Within DFT-r2SCAN, a (110)-oriented surface of RuV2Ti in F-43m (thickness t = 8.5 Å) is found to have a work function of 4.53 eV. A (001)-oriented surface of NiZrSi in P4/nmm (thickness t = 12.7 Å) was studied in TM (remark: doubtful: it includes the strain energy of another functional's geometry), where its surface energy equals 2.04 J/m2. A neutral Ge monovacancy (site 1 of 2) in SnGe3Si6 in I-4m2 (30 atoms per supercell, pure elements as reference) was studied in DFT-PBEsol, where its defect formation energy equals 3.37 eV. Within DFT-r2SCAN, Cd on the Al site in A15 triniobium aluminide in Pm-3n (Cd doping level: 25%) is found to have a lattice constant a of 5.212 Å, a mean distance from the doped site to its 12 nearest neighbours of 2.988 Å and a change in volume per atom of 1.598 %. Within DFT (LDA), a two-dimensional crystal of Zr2HfSe2Te4 in Cm (thickness of 2 layers) is found to have a density of states within about 0.2 eV of the Fermi level of 0.230 states/eV per atom. CuSc5S8 in F-43m was studied in DFT-HSE06, where its calculated widest gap near the Fermi level equals 2.095 eV and its calculated gap between filled and empty levels equals 2.095 eV. CuBaGe3 in I4mm was studied in TM, where its density of states within about 0.2 eV of the Fermi level equals 0.218 states/eV per atom. Within r²SCAN+rVV10, Zr on the Ti site (3-fold site) in Ti3Hf2N4 in P-3m1 (on 1 of 12 sublattice sites) is found to have a substitution energy of 0.25 eV. Co on the Ge site in GaMnGe in P4/nmm (on 1 of 8 sublattice sites) was studied in PET-OMat-S (machine-learned potential), where its substitution energy equals 0.47 eV. A (110)-oriented surface of ZnPdNbTi in P4mm (thickness t = 5.9 Å) was studied in r²SCAN+D3(BJ), where its density of states within about 0.2 eV of the Fermi level equals 0.858 states/eV per atom. Within BLYP, ScYC3N6 in Cm is found to have an energy of mixing from Y2C3N6 and Sc2C3N6 in the C2/m structure of 10.42 meV/atom. In substituting for Ir in D019 WIr3 in P63/mmc (1 in 18) was studied in r²SCAN+SOC, where its density of states within about 0.4 eV of the Fermi level equals 0.590 states/eV per atom.